Calculated properties

Mo₂InLiO₈ (C2/c, #15) by r2SCAN+U, scaled to measurement => Mn⁴⁺ ²E line position calculated with r²SCAN+U 1.79 eV
ThK₃SbO₆ (R3̄c, #167) by r2SCAN+U, scaled to measurement => Mn⁴⁺ ²E line position calculated with r²SCAN+U 1.76 eV
Ta₂Hf₂Pb₄O₁₃ (Imm2, #44), ion: Mn4+ by r2SCAN+U, scaled to measurement => Mn⁴⁺ ²E line position calculated with r²SCAN+U 1.79 eV
ZnInAlO4 (P2/m) by r2SCAN+U, scaled to measurement => Mn⁴⁺ ²E line position calculated with r²SCAN+U 1.90 eV
KNbB₂O₆ (R3̄, #148) by r2SCAN+U, scaled to measurement => Mn⁴⁺ ²E line position calculated with r²SCAN+U 1.81 eV
ordered InGa₀.₅Al₀.₅O₃ (Pm, #6) by r2SCAN+U, scaled to measurement => Mn⁴⁺ ²E line position calculated with r²SCAN+U 1.93 eV
InLiTe₂O₈ (C2/c, #15), ion: Mn4+ by r2SCAN+U, scaled to measurement => Mn⁴⁺ ²E line position calculated with r²SCAN+U 1.82 eV
AgTaO₇Se₂ (Cmcm, #63) by r2SCAN+U, scaled to measurement => Mn⁴⁺ ²E line position calculated with r²SCAN+U 1.83 eV